DFT results

Task: estimate the r2SCAN result for Gd/Zn site exchange in Gd2ZnO4 (C2/m, No. 12) (charge: 0).
Answer: close anti-site pair energy 1.98 eV

Task: estimate the r2SCAN result for Ba/Sr site exchange in Ba3SrIr2O9 (C2/c, No. 15) (charge: 0).
Answer: close anti-site pair energy 1.40 eV

Task: estimate the r2SCAN result for Ir/Y site exchange in YIrF6 (R-3, No. 148) (charge: 0).
Answer: close anti-site pair energy 0.33 eV

Q: What does r2SCAN give for Ba/Pb site exchange in BaPbSi2O6 (Cmcm, No. 63) (charge: 0)?
A: The close anti-site pair energy is 1.16 eV.

Q: What does r2SCAN+rVV10 give for Na/Sn site exchange in Na8SnSb4 (Fd-3m, No. 227) (charge: 0)?
A: The close anti-site pair energy is 1.67 eV.

Task: estimate the r2SCAN result for Co and Ir on each other's sites in Co5Ir3 (C2/c) (charge: 0).
Answer: close anti-site pair energy -0.08 eV

Task: estimate the r2SCAN result for S/Ta site exchange in Ta6S (P-1, No. 2) (charge: 0).
Answer: close anti-site pair energy 2.49 eV

Task: estimate the r2SCAN result for B/Cr site exchange in AlB2-type chromium diboride (charge: 0).
Answer: close anti-site pair energy 6.39 eV